Formula, Space group, Case, Theory, Remark, Highest Γ-point phonon frequency [cm^-1]
Lu2Se3 (lutetium sesquiselenide), No. 11, -, PBEsol, without LO-TO splitting, 220
Na2Hf2O5, C2/m, -, PBEsol, without LO-TO splitting, 805
In1 S3 Si1, No. 162, (0001) plane strained biaxially by -0.5%, PET-MAD-S 1.6+D3(BJ) (machine-learned potential), without LO-TO splitting, 610
Y2PdAuAl4, Amm2, -, PET-OMat-S (machine-learned potential), without LO-TO splitting, 347
Co2 Nb1 Si2, No. 139, -, AM05, without LO-TO splitting, 567
Ag1 Si1 Y2, No. 225, -, LDA, without LO-TO splitting, 233
Hf1 Se4 Sr2, No. 55, constrained to the Sr2HfS4 lattice, r²SCAN, without LO-TO splitting, 237
CuCd2AlS4, I-4, -, HSE06, without LO-TO splitting, 437
Mo5 Nb2 Ta1, No. 139, (001) plane strained biaxially by -0.5%, PBEsol, without LO-TO splitting, 262
In1 S2 Sc1, No. 194, -, PET-OMAD-S (machine-learned potential), without LO-TO splitting, 352
B4 Ca2 Co4 N1 O1, No. 65, -, HSE06, without LO-TO splitting, 1149
NbNiSn, F-43m, -, MACE-MPA-0 (machine-learned potential), without LO-TO splitting, 230
ordered InAs0.4Sb0.6, No. 44, -, r²SCAN, without LO-TO splitting, 213
CrB-type niobium monoboride, -, "[001], [010] shear strain component = +3%", PET-OMAD-S (machine-learned potential), without LO-TO splitting, 611
F3 K1 Li2, No. 71, (010) plane strained biaxially by +1.6%, r²SCAN, without LO-TO splitting, 464
L10 iron platinum, No. 123, -, PBEsol, without LO-TO splitting, 240
Fe1 Ge1 Ru1 Ti1, No. 216, uniaxially strained by +1.5% along [001], r²SCAN, without LO-TO splitting, 274
Bi2 Mg1 Te4, No. 166, -, PET-MAD-S 1.6+D3(BJ) (machine-learned potential), without LO-TO splitting, 215
Ge1 Hf1 S8 Si2, No. 35, -, MACE-MPA-0 (machine-learned potential), without LO-TO splitting, 359
Br2 F1 La1, No. 194, -, r2SCAN+D3(BJ), without LO-TO splitting, 309
Sr2CuO3 (distrontium copper trioxide), No. 71, "under biaxial strain of +2% in the (010) plane, other dimensions fixed", HSE06, without LO-TO splitting, 515
Ir1 Lu1 Si3, No. 107, -, PET-OMat-S (machine-learned potential), without LO-TO splitting, 429
MgSnO3 (magnesium metastannate), No. 155, -, r²SCAN, without LO-TO splitting, 667
Co1 Cu1 Rh1 Ta1, No. 216, -, HSE06, without LO-TO splitting, 231